rhombohedral LiTbS₂ (lithium terbium sulfide) [R3̄m] by DD-r2SCANH (remark: 4f levels left out) => calculated band gap 3.27 eV